DFT results

Calculations on Ba$_{3}$Ca$_{2}$O$_{5}$ [P4] with r2SCAN meta-GGA yield a formation energy of -2.8 eV per atom.
Calculations on Ge$_{2}$O$_{3}$ [R$\bar{3}$c] with r2SCAN+U yield a formation energy of -1.6 eV per atom.